Calculated properties

formula  method  d(C_ads–Ru_surf), shortest [Å]  d(O_ads–Ru_surf), shortest [Å]  longest carbon-carbon bond length in the adsorbate [Å]  d_C–H of the adsorbed species [Å]  d_C–O of the adsorbed species [Å]
CH3C(C)O adsorbed on the Ru (0001) facet  rev-vdW-DF2  2.00  2.10  1.50  1.10  1.33